When gallium nitride (wavelength: 589) is calculated with HSE06 with independent particles, at 589 nm, the HSE06 refractive index at 589 nm (for photon energies below the direct gap) is 2.24 and the HSE06 birefringence at 589 nm (if below the direct band gap) is 0.028.
When RhBO$_3$ in R-3c, no. 167 (wavelength: 589) is calculated with HSE06 with independent particles, at 589 nm, the HSE06 refractive index at 589 nm (for photon energies below the direct gap) is 2.299 and the HSE06 birefringence at 589 nm (if below the direct band gap) is 0.086.